Calculated properties

r²SCAN+rVV10 predicts that SnBiAs (C2/m) has an interband ε2 (3 eV) of 20 and an interband ε2 (5 eV) of 8.2.

r2SCAN gives Ti3MnRu2 intermetallic (#123) an interband ε2 (0.5 eV) of 63, an interband ε2 (0.75 eV) of 42, an interband ε2 (1 eV) of 38, an interband ε2 (1.25 eV) of 31, an interband ε2 (1.5 eV) of 32 and an interband ε2 (2 eV) of 30.

r2SCAN predicts that In3Sn4 intermetallic (#139) has a density of 7.19 g/cm³.

r2SCAN gives PbPuO4 (lead plutonium oxide) (#57) a hole mass (along c) of 4.4 m_e, a hole mass (along a) of 27 m_e and a hole mass (along b) of 28 m_e.

r²SCAN+U predicts that TlMn(BO3)2 (#2) has an electron mass (at 17° from the normal to the ab plane) of 1.9 m_e, an electron mass (at 18° from a) of 5.2 m_e and an electron mass (at 14° from the normal to the ac plane) of 26 m_e.

r²SCAN+rVV10 predicts that SrTeO3·H2O (#14) has a hole mass (at 9° from c) of 3.5 m_e, a hole mass (along b) of 6.3 m_e and a hole mass (at 9° from the normal to the bc plane) of 16 m_e.

r2SCAN gives Sc2Co2Si (Immm) an elastic constant (C11) of 201 GPa, an elastic constant (C12) of 103 GPa, an elastic constant (C13) of 82.6 GPa, an elastic constant (C22) of 271 GPa, an elastic constant (C23) of 63.0 GPa and an elastic constant (C33) of 171 GPa.

r2SCAN predicts that Zn2Sn3O8 (zinc tin oxide) (#12) has a hole mass (along b) of 1.0 m_e and a hole mass (at 3° from a) of 3.1 m_e.

r²SCAN+U predicts that Ba3Co2O8 (barium cobalt oxide) (#166) has a net magnetic moment of 0.00 μB per atom.

r2SCAN predicts that FrCaAlF6 (Imma) has an electron mass (along a) of 0.47 m_e, an electron mass (along b) of 0.48 m_e and an electron mass (along c) of 0.49 m_e.

r2SCAN gives BaNiIn4 intermetallic (#51) a field gradient Vzz (Ba) of -4.69 ×10²¹ V/m², a field gradient's asymmetry (Ba) of 0.43, a quadrupole coupling size (Ba) of 26.8 MHz and a highest NQR line (Ba) of 13.8 MHz.

r2SCAN gives Ca12Zn6Al intermetallic (#204) (remark: metallic, and in good metals electrons carry most of the heat) a bulk over shear modulus of 1.76, a longitudinal sound speed of 4.30 km/s, a transverse sound speed of 2.45 km/s, a mean sound speed of 2.72 km/s, a Debye temperature of 261 K and a minimum lattice thermal conductivity of 0.53 W/(m K).

r2SCAN predicts that SrMgAu2Sn intermetallic (#119) has a mean Bader basin volume (Sr) of 20.1 Å³, a mean Bader basin volume (Mg) of 7.1 Å³, a mean Bader basin volume (Au) of 33.2 Å³ and a mean Bader basin volume (Sn) of 27.1 Å³.

r2SCAN gives ScTaMn4 intermetallic (#160) a field gradient Vzz (Sc) of -1.13 ×10²¹ V/m², a field gradient's asymmetry (Sc) of 0.00, a quadrupole coupling size (Sc) of 6.00 MHz, a highest NQR line (Sc) of 1.28 MHz, a field gradient Vzz (Ta) of -7.78 ×10²¹ V/m² and a field gradient's asymmetry (Ta) of 0.00.

r²SCAN + spin-orbit coupling predicts that RbNaCeBr6 (P-31c) has a r2SCAN gap with the coupling of 1.37 eV.

r²SCAN+rVV10 shifted to the HSE06 gap gives C21H30CuF6Sb (#146) an onset of direct absorption at 1 per μm of 4.88 eV, a theoretical onset above band gap of 0.13 eV, an onset of direct absorption at 10 per μm of 5.65 eV, a direct absorption at 589 nm of 0.00 per μm and an efficiency of an ideal solar cell 0.5 μm thick by direct absorption of 0.0 %.

r²SCAN+rVV10 predicts that Cs2GeOSeS (C2/m) has a quadrupole coupling size (S) of 26.5 MHz and a highest NQR line (S) of 13.3 MHz.

r²SCAN+rVV10 gives MnN2O2 (#11) a gap slope with pressure of -12.2 meV/GPa, a theoretical gap slope with log volume of 0.09 eV, a theoretical least direct gap slope with log volume of 0.16 eV, a log moment slope with log volume of 0.02 and a hydrostatic bulk modulus of 7.7 GPa.

r2SCAN gives Ta4Nb2Mo intermetallic (#2) a mean Bader basin volume (Ta) of 17.9 Å³, a mean Bader basin volume (Nb) of 16.8 Å³ and a mean Bader basin volume (Mo) of 18.4 Å³.

r2SCAN gives CeYCu2Si2 (cerium yttrium copper silicide) (#164) a field gradient Vzz (Y) of -1.70 ×10²¹ V/m², a field gradient's asymmetry (Y) of 0.00, a field gradient Vzz (Cu) of 7.61 ×10²¹ V/m², a field gradient's asymmetry (Cu) of 0.00, a quadrupole coupling size (Cu) of 40.5 MHz and a highest NQR line (Cu) of 20.2 MHz.

HSE06 predicts that K3NaCe2O6 (potassium sodium cerium oxide) (#12) has a theoretical least direct gap of 4.39 eV and a theoretical band gap with spin-orbit coupling of 4.25 eV.

r2SCAN predicts that Sc5SbSe4 (#71) has a permittivity at 633 nm (ε1) of 0.54 and a permittivity at 633 nm (ε2) of 4.0.

r²SCAN+rVV10 gives Cs2ZnZrS4 (cesium zinc zirconium sulfide) (#70) an electron density of states mass of 2.3 m_e, an effective density of conduction states at 300 K of 8.7e+19 per cm³, a distance to the next conduction band of 0.00 eV, a hole mass of 2.4 m_e, a hole density of states mass of 3.8 m_e and an effective density of valence states at 300 K of 1.8e+20 per cm³.

r2SCAN predicts that BaTa5O8 (P4/m) has an electrons per atom (filled shells, Ba 5p) of 5.9, a band centre from the Fermi level (filled shells, Ba 5p) of -13.93 eV, an electrons per atom (filled shells, Ta 5d) of 3.2, a band centre from the Fermi level (filled shells, Ta 5d) of -4.14 eV, an electrons per atom (filled shells, O 2p) of 4.9 and a band centre from the Fermi level (filled shells, O 2p) of -6.05 eV.

r²SCAN+rVV10 predicts that Sr2BiAs2 (strontium bismuth arsenide) (#127) has an electrons per atom (filled shells, As 4p) of 4.4 and a band centre from the Fermi level (filled shells, As 4p) of -1.50 eV.

r2SCAN gives SrZnBiF (strontium zinc bismuth fluoride) (#129) a formation energy of -1.86 eV per atom.

r²SCAN+rVV10 gives CsAcSnS4 (cesium actinium tin sulfide) (#11) a volume of 31.5 Å³ per atom.

r²SCAN+U+rVV10 gives NaCrGe2Cl8 (#2) an electron mass within layers of 5.3 m_e, an electron density of states mass of 5.2 m_e, an effective density of conduction states at 300 K of 3e+20 per cm³, a distance to the next conduction band of its spin of 0.21 eV, a distance to the conduction bottom of the other spin of 1.12 eV and a hole mass of 2.9 m_e.

r2SCAN predicts that SrNb2O4 (strontium niobium oxide) (#57) has a bulk modulus of 160 GPa.

r2SCAN gives MgNb3S6 (magnesium niobium sulfide) (#182) a plasma frequency of 2.37 eV, a rms Fermi velocity of 3.45 ×10⁵ m/s, a resistivity times mean free path of 30.7 ×10⁻¹⁶ Ω m², a lowest plasma frequency of 1.37 eV, a highest plasma frequency of 2.74 eV and a resistivity times mean free path along best axis of 23.4 ×10⁻¹⁶ Ω m².

r2SCAN predicts that CaLa2Cu9 intermetallic (#166) has a unscreened plasma energy of free electrons of 3.02 eV, a least unscreened plasma energy over polarisations of 2.54 eV, a lowest plasmon of 11.42 eV, a plasmonic quality −ε1/ε2 at 633 nm of 0.72, a sunlight absorbed by an opaque piece of 31 % and a daylight through a 10 nm film of 28 %.

r2SCAN gives Hf2TiN2 (hafnium titanium nitride) (#12) an elastic constant (C46) of -5.3 GPa.